Simulation summary

aqueous equilibrium [TiCl(OH)(H2O)4]²⁺ + Cl⁻ + H⁺ ⇌ [TiCl2(H2O)4]²⁺ + H2O; r2SCAN-D4/SMD//B3LYP-D4 with 12 explicit outer waters (remark: not checked against measurements, and ωB97M-V/SMD's mean absolute error on binding constants is 1.8 log units); base-10 logarithm of the equilibrium constant at 25 °C -12.4
aqueous equilibrium [GeF3(OH)2]⁻ + HF ⇌ [GeF4(OH)(H2O)]⁻; r2SCAN-D4/SMD//B3LYP-D4 with no outer waters (remark: not checked against measurements, and ωB97M-V/SMD's mean absolute error on binding constants is 8.1 log units); base-10 logarithm of the equilibrium constant at 25 °C 4.8
aqueous-phase ligand substitution step [MoO4]²⁻ + C2H2O4 ⇄ [MoO3(C2O4)]²⁻ + H2O, ligand, in any protonation state: oxalate; PBE0-D3(BJ)/SMD//B3LYP-D4 with no outer waters (remark: not checked against measurements, and ωB97M-V/SMD's mean absolute error on binding constants is 8.1 log units); base-10 logarithm of the equilibrium constant at 25 °C 13.0
formation of [PtCl3(OH)3]²⁻ from [PtCl2(OH)4]²⁻, Cl⁻ and H⁺ in aqueous solution with release of H2O; LC-ωPBE-D3(BJ)/SMD//B3LYP-D4 with no outer waters and a literature proton hydration energy (remark: not checked against measurements, and ωB97M-V/SMD's mean absolute error on binding constants is 8.1 log units); base-10 logarithm of the equilibrium constant at 25 °C 15.4
aqueous-phase ligand substitution step [GeF(OH)5]²⁻ + HF ⇄ [GeF2(OH)4]²⁻ + H2O; ωB97M-V/C-PCM//B3LYP-D4 with no outer waters (remark: not checked against measurements, and ωB97M-V/SMD's mean absolute error on binding constants is 8.1 log units); base-10 logarithm of the equilibrium constant at 25 °C 12.0
the aqueous equilibrium [Ta(C2O4)(OH)3(H2O)] + C2H2O4 ⇌ [TaO(C2HO4)(C2O4)(H2O)2] + H2O, ligand, in any protonation state: oxalate; r2SCAN-D4/SMD//B3LYP-D4 with 12 explicit outer waters (remark: not checked against measurements, and ωB97M-V/SMD's mean absolute error on binding constants is 1.8 log units); base-10 logarithm of the equilibrium constant at 25 °C 2.9
reaction of [Ge(OH)4] with C6H6O2 in water to give [Ge(C6H4O2)(OH)2(H2O)] and H2O, ligand, in any protonation state: catecholate; PBE0-D3(BJ)/SMD//B3LYP-D4 with no outer waters (remark: not checked against measurements, and ωB97M-V/SMD's mean absolute error on binding constants is 8.1 log units); base-10 logarithm of the equilibrium constant at 25 °C -2.4
reaction [MoO4]²⁻ + C6H6O ⇌ [MoO3(C6H5O)(OH)]²⁻ in aqueous solution, ligand, in any protonation state: phenolate; PBE0-D3(BJ)/SMD//B3LYP-D4 with 12 explicit outer waters (remark: not checked against measurements, and ωB97M-V/SMD's mean absolute error on binding constants is 1.8 log units); base-10 logarithm of the equilibrium constant at 25 °C -10.9